DFT results

## orthorhombic PtBi2Te (space group #62)
r2SCAN+rVV10 results
imaginary dielectric function ε2 (interband only) at 3 eV: 17
imaginary dielectric function ε2 (interband only) at 5 eV: 7.1